First-principles data

DFT (PBEsol) gives Cu2AgRu [P3m1] a c12 of 182.3 GPa, a c13 of 109.3 GPa, a c33 of 281.9 GPa, a c44 of 44.79 GPa, a maximum site-projected spin moment of 0.247 μ_B and a VRH Poisson's ratio of 0.358.